a single Mo adatom on Mo(110) with 25% of the surface-layer atoms replaced by Ni was studied in DFT (PBEsol) (remark: not checked against measurements; the added element's arrangement is assumed), where its adatom migration barrier for hopping in the most favourable direction equals 1.054 eV and its E_exch, barrier for swapping with a top-layer atom equals 1.091 eV. a single Mo adatom on W(110) with Ti in a quarter of its top layer was studied in DFT (PBEsol) (remark: not checked against measurements; the added element's arrangement is assumed), where its adatom migration barrier for hopping in the most favourable direction equals 1.372 eV. an adsorbed Ir monomer on clean W2N(001) in the tetragonal β-Mo2N-type phase was studied in RPBE (remark: the same calculation in r2SCAN+rVV10 missed its lab check on barriers; the adatom is metastable, as it's lower once it enters or rearranges the surface; the surface is metastable, as it has a lower form), where its adatom migration barrier for hopping in the most favourable direction equals 1.504 eV and its second-lowest directional hopping barrier for surface diffusion equals 1.632 eV. Within DFT (PBEsol), a single Ni adatom on 1 ML pseudomorphic Ni/Cu(111) (remark: not checked against measurements; the added element's arrangement is assumed) is found to have an adatom migration barrier for hopping in the most favourable direction of 0.093 eV. an adsorbed Ir monomer on Rh(111) stretched biaxially by 3% was studied in RPBE (remark: not checked against measurements; functionals disagree on its spin), where its adatom migration barrier for hopping in the most favourable direction equals 0.403 eV. a lone Ge ad-atom on Co(0001) was studied in r²SCAN+rVV10 (remark: this method missed its lab check on barriers), where its adatom migration barrier for hopping in the most favourable direction equals 0.117 eV. a single Ru adatom on Ta(110) with Ir in a quarter of its top layer was studied in r²SCAN+rVV10 (remark: not checked against measurements; the added element's arrangement is assumed), where its adatom migration barrier for hopping in the most favourable direction equals 0.888 eV and its E_exch, barrier for swapping with a top-layer atom equals 0.799 eV. Within DFT (PBEsol), a lone Cu adatom on the Ga-alloyed Ru(0001) surface, with Ga in 25% of top-layer sites (remark: not checked against measurements; the added element's arrangement is assumed) is found to have an adatom migration barrier for hopping in the most favourable direction of 0.334 eV. Within RPBE, a single Pt adatom on Pt(110)-(1×2), with missing rows (remark: the same calculation in r2SCAN+rVV10 missed its lab check on barriers) is found to have an adatom migration barrier for hopping in the most favourable direction of 0.852 eV and a second-lowest directional hopping barrier for surface diffusion of 1.162 eV. Within r²SCAN+rVV10, a single Mo adatom on the adsorbate-free Ti-terminated TiN(111) face (remark: this method missed its lab check on barriers; the program warned about an electronic state; the slab's magnetism may be an artefact) is found to have an adatom migration barrier for hopping in the most favourable direction of 0.193 eV. Within HSE06//r²SCAN+rVV10, a single Zr adatom on clean Si(100)-p(2×2) with buckled dimers (remark: the same calculation in r2SCAN+rVV10 missed its lab check on barriers; the program warned about an electronic state; assumes that the spin changes freely along the path) is found to have an adatom migration barrier for hopping in the most favourable direction of 1.877 eV. Within r²SCAN+rVV10, a single Ru atom adsorbed on a pseudomorphic Cu bilayer on Ir(111) (remark: not checked against measurements; the adatom is metastable, as it's lower once it enters or rearranges the surface; it's partly embedded in the top layer; the added element's arrangement is assumed) is found to have an adatom migration barrier for hopping in the most favourable direction of 0.260 eV and an E_exch, barrier for swapping with a top-layer atom of 0.210 eV.